First-principles data

Ge9Sn2Si (space group Cm, monoclinic) by PBEsol+SOC (remark: doubtful: it includes the strain energy of another functional's geometry) => excess enthalpy over a mechanical mixture of Cm Ge3Si and Cm Ge3Sn 4.972 meV/atom
Ge9SnSi2 (space group Cm) by HSE06 (remark: doubtful: it includes the strain energy of another functional's geometry) => excess enthalpy over a mechanical mixture of Cm Ge3Si and Cm Ge3Sn 10.76 meV/atom